First-principles data

compound, symmetry, system, functional, unit cell dimension a [Å], cell parameter along the c axis [Å], density ρ [g/cc], mean NN distance [Å], minimum first-shell distance around Sc [Å], longest Sc bond length in the first coordination shell [Å]
Ca2ScNbO6, P4/mmm, at 4.5 GPa, PBEsol, 3.952, 7.952, 4.198, 2.083, 1.976, 2.052